## orthorhombic ZrSc₃B₂C₄ [Amm2]
LDA results
remark: doubtful: it includes the strain energy of another functional's geometry
energy of mixing from Sc2BC2 and Zr2BC2 in the I4/mmm structure: -15.10 meV/atom

## ZrScBC2 [Cmcm]
LDA results
remark: doubtful: it includes the strain energy of another functional's geometry
energy of mixing from Sc2BC2 and Zr2BC2 in the I4/mmm structure: -30.78 meV/atom